Computed values

NiCoCu2 (space group I-4m2, No. 119) was studied in PET-OMat-S (machine-learned potential), where its frequency of the lowest Γ-point optical mode (negative values denote imaginary frequencies) equals 187.2 cm⁻¹. Within PBEsol, Al2GaIn2P5 (space group R3m, No. 160) is found to have a frequency of the lowest Γ-point optical mode (negative values denote imaginary frequencies) of 43.38 cm⁻¹. rock-salt TlBr (space group Fm-3m) (+2.4% uniaxial strain along [001]) was studied in PBEsol, where its frequency of the lowest Γ-point optical mode (negative values denote imaginary frequencies) equals 43.99 cm⁻¹ and its mean electronic dielectric constant ε∞ equals 5.250. Experiment gives unstrained TlBr (cubic, Pm-3m) an electronic permittivity of 5.34. Within MACE-MPA-0 (machine-learned potential), Zn2SeTe (space group P3m1) is found to have a frequency of the lowest Γ-point optical mode (negative values denote imaginary frequencies) of 45.88 cm⁻¹.